First-principles data

Task: estimate the RPBE on rescaled r²SCAN geometries result for diffusion of interstitial B in TiSi2 (space group Fddd) (axes labelled so that c > b > a) (remark: not checked against measurements; by separate channels that join only at a higher energy).
Answer: energy barrier to diffusion parallel to the (001) plane uncorrected for zero-point vibrations 1.61 eV and ZPE-corrected (001) in-plane migration barrier (ZPE from r2SCAN) 1.57 eV